DFT results

[LAK on r2SCAN geometries] amorphous indium gallium zinc oxide with an atomic ratio of In:Ga:Zn = 1:3:6, Ga atom (neighbours O at 1.84, 1.85 and 1.93 Å; nearest metal Zn at 2.97 Å; 1.85 Å from the defect) with the most spin in its sphere at an O vacancy (charge +1; the missing O was bonded to 2 Ga and 2 Zn; nearest metals Ga at 1.9 Å, Zn at 2.4 Å, Zn at 2.4 Å, Ga at 2.7 Å and Ga at 3.5 Å) (remark: a learned potential made the glass; this form is never the stable one in HSE06): net s spin on the atom (in its PAW sphere) = 0.133 electrons, net p spin on the atom (in its PAW sphere) = 0.111 electrons, net d spin on the atom (in its PAW sphere) = 0.003 electrons
[HSE06 on r2SCAN geometries] amorphous InGaZnO4 (cooled at 270 K/ps), In atom (neighbours O at 2.06, 2.15, 2.20, 2.37 and 2.37 Å; nearest metal Ga at 3.30 Å; 4.27 Å from the defect) at an O vacancy (charge +1; the missing O was bonded to 1 In and 2 Zn; nearest metals Zn at 1.9 Å, Zn at 2.0 Å, In at 2.7 Å, Ga at 3.6 Å and Zn at 3.6 Å) (remark: a learned potential made the glass; this form is never the stable one in HSE06): net s spin on the atom (in its PAW sphere) = 0.002 electrons, net p spin on the atom (in its PAW sphere) = 0.001 electrons, net d spin on the atom (in its PAW sphere) = 0.000 electrons
[r2SCAN meta-GGA] amorphous indium gallium zinc oxide with an atomic ratio of In:Ga:Zn = 2:3:1, O atom (neighbours Ga at 1.85 Å (which has 4 O), Zn at 2.05 Å (5 O), In at 2.24 Å (6 O); 3.04 Å from the defect) at an O vacancy (charge +1; the missing O was bonded to 1 In and 2 Ga; nearest metals Ga at 1.7 Å, In at 2.1 Å, Ga at 2.3 Å, Ga at 3.2 Å and Ga at 3.7 Å) (remark: a learned potential made the glass; this form is never the stable one in HSE06): net s spin on the atom (in its PAW sphere) = 0.006 electrons, net p spin on the atom (in its PAW sphere) = 0.044 electrons
[LAK on r2SCAN geometries] amorphous indium gallium zinc oxide with an atomic ratio of In:Ga:Zn = 2:1:3, Zn atom (neighbours O at 1.92, 1.98, 2.01 and 2.04 Å; H at 1.70 Å; nearest metal Ga at 3.03 Å; 1.7 Å from the defect) at interstitial H (charge 0; as H on metal; nearest metals Zn at 1.7 Å, In at 2.0 Å, Zn at 2.8 Å, Zn at 2.9 Å and Zn at 3.0 Å) (remark: a learned potential made the glass; the structure isn't a minimum in HSE06; this form is never the stable one in HSE06): net s spin on the atom (in its PAW sphere) = -0.014 electrons, net p spin on the atom (in its PAW sphere) = -0.009 electrons, net d spin on the atom (in its PAW sphere) = 0.090 electrons
[HSE06 on r2SCAN geometries] amorphous ternary oxide containing gallium and zinc in a mole ratio of 5 to 1, Ga atom (neighbours O at 1.82, 1.84 and 1.91 Å; H at 1.62 Å; nearest metal Zn at 3.03 Å; 1.62 Å from the defect) at an O vacancy holding one H (charge 0; as H on metal; the missing O was bonded to 3 Ga; nearest metals Ga at 1.7 Å, Ga at 2.2 Å, Ga at 2.3 Å, Zn at 3.2 Å and Ga at 3.5 Å) (remark: a learned potential made the glass; this form is never the stable one in HSE06): net s spin on the atom (in its PAW sphere) = 0.041 electrons, net p spin on the atom (in its PAW sphere) = 0.045 electrons, net d spin on the atom (in its PAW sphere) = 0.005 electrons
[HSE06 on r2SCAN geometries] amorphous In-Ga-Zn oxide (In:Ga:Zn = 1:2:1), Ga atom (neighbours O at 1.84, 1.85 and 1.91 Å; nearest metal Zn at 2.71 Å; 1.87 Å from the defect) with the most spin in its sphere at an O vacancy (charge +1; the missing O was bonded to 2 In and 1 Ga; nearest metals Ga at 1.9 Å, In at 2.2 Å, In at 2.3 Å, Zn at 2.9 Å and In at 3.7 Å) (remark: a learned potential made the glass; this form is never the stable one in HSE06): net s spin on the atom (in its PAW sphere) = 0.086 electrons, net p spin on the atom (in its PAW sphere) = 0.089 electrons, net d spin on the atom (in its PAW sphere) = 0.008 electrons
[HSE06 on r2SCAN geometries] amorphous indium gallium zinc oxide with an atomic ratio of In:Ga:Zn = 1:1:4, Zn atom (neighbours O at 1.90, 1.96 and 1.96 Å; H at 1.71 Å; nearest metal Zn at 2.69 Å; 1.71 Å from the defect) at interstitial H (charge 0; as H on metal; nearest metals Zn at 1.7 Å, In at 2.0 Å, Zn at 2.7 Å, In at 2.8 Å and Zn at 3.2 Å) (remark: a learned potential made the glass; the structure isn't a minimum in HSE06; this form is never the stable one in HSE06): net s spin on the atom (in its PAW sphere) = -0.015 electrons, net p spin on the atom (in its PAW sphere) = 0.004 electrons, net d spin on the atom (in its PAW sphere) = 0.066 electrons
[r2SCAN meta-GGA] amorphous ternary oxide containing indium and zinc in a mole ratio of 1 to 3, In atom (neighbours O at 2.12, 2.13, 2.21, 2.24 and 2.25 Å; nearest metal Zn at 2.90 Å; 4.15 Å from the defect) at an O vacancy (charge +1; the missing O was bonded to 1 In and 3 Zn; nearest metals Zn at 1.8 Å, Zn at 2.0 Å, Zn at 2.4 Å, In at 2.6 Å and Zn at 3.1 Å) (remark: a learned potential made the glass; it may ionize in a larger cell; this form is never the stable one in HSE06): net s spin on the atom (in its PAW sphere) = 0.003 electrons, net p spin on the atom (in its PAW sphere) = 0.001 electrons, net d spin on the atom (in its PAW sphere) = 0.000 electrons
[r2SCAN meta-GGA] amorphous Ga2O3, H atom (neighbours Ga at 1.69 Å (which has 4 O), Ga at 1.72 Å (3 O); nearest O at 2.54 and 2.59 Å) at an O vacancy holding one H (charge 0; as H on metal; the missing O was bonded to 3 Ga; nearest metals Ga at 1.6 Å, Ga at 2.0 Å, Ga at 2.1 Å, Ga at 3.3 Å and Ga at 3.4 Å) (remark: a learned potential made the glass; this form is never the stable one in HSE06): net s spin on the atom (in its PAW sphere) = 0.027 electrons
[r2SCAN meta-GGA] amorphous ternary oxide containing indium and zinc in a mole ratio of 1 to 5, In atom (neighbours O at 2.04, 2.08, 2.12 and 2.13 Å; nearest metal Zn at 3.07 Å; 2.02 Å from the defect) at an O vacancy (charge +1; the missing O was bonded to 3 In; nearest metals In at 2.0 Å, In at 2.0 Å, In at 2.2 Å, Zn at 3.2 Å and Zn at 3.2 Å) (remark: a learned potential made the glass; it may ionize in a larger cell; this form is never the stable one in HSE06): net s spin on the atom (in its PAW sphere) = 0.006 electrons, net p spin on the atom (in its PAW sphere) = 0.003 electrons, net d spin on the atom (in its PAW sphere) = 0.004 electrons
[HSE06 on r2SCAN geometries] amorphous indium gallium zinc oxide with an atomic ratio of In:Ga:Zn = 4:1:1, O atom (neighbours Ga at 1.84 Å (which has 4 O), Ga at 1.97 Å (4 O), In at 2.15 Å (5 O), Zn at 2.43 Å (4 O); 2.61 Å from the defect) at interstitial H (charge 0; as H on metal; nearest metals Zn at 1.8 Å, Zn at 2.3 Å, Zn at 2.3 Å, Ga at 2.3 Å and Ga at 2.5 Å) (remark: a learned potential made the glass; the structure isn't a minimum in HSE06; this form is never the stable one in HSE06): net s spin on the atom (in its PAW sphere) = 0.003 electrons, net p spin on the atom (in its PAW sphere) = 0.047 electrons
[LAK on r2SCAN geometries] amorphous ternary oxide containing indium and zinc in a mole ratio of 1 to 2, In atom (neighbours O at 2.08, 2.08, 2.13, 2.13 and 2.18 Å; nearest metal Zn at 2.98 Å; 3.24 Å from the defect) at interstitial H (charge 0; as H on metal; nearest metals Zn at 1.8 Å, Zn at 1.8 Å, Zn at 1.9 Å, Zn at 2.8 Å and In at 3.2 Å) (remark: a learned potential made the glass; this form is never the stable one in HSE06): net s spin on the atom (in its PAW sphere) = -0.001 electrons, net p spin on the atom (in its PAW sphere) = -0.002 electrons, net d spin on the atom (in its PAW sphere) = 0.001 electrons